DFT results

Within GGA-PBEsol, a substitutional La impurity at the Sr site in CoMoO6Sr2 (I4/m) (substituted fraction x = 1/6) (remark: not the ground state) is found to have a DOS near E_F (about ±0.4 eV) of 0.317 states/eV per atom, a spin polarisation near the Fermi level of -76.73 %, a cell spin magnetic moment of 8 μ_B and a highest spin moment of any atom of 2.464 μ_B. Within HSE, AlSi2Ta5 (I4/mcm) is found to have a DOS near E_F (about ±0.4 eV) of 0.196 states/eV per atom, a G_VRH of 149.8 GPa, a VRH Young's modulus of 366.2 GPa, a stiffness matrix element C11 of 437.2 GPa, a stiffness matrix element C12 of 101.1 GPa and a stiffness matrix element C13 of 125.7 GPa. A neutral vacancy on the Zr sublattice (site 3 of 3) in TiZn6Zr5 (Cmmm) (calculated in a cell of 36 atoms) was studied in r2SCAN+rVV10, where its DOS near E_F (about ±0.4 eV) equals 0.676 states/eV per atom. Ir3Zn (I4/mmm) was studied in r2SCAN+SOC, where its DOS near E_F (about ±0.4 eV) equals 0.601 states/eV per atom.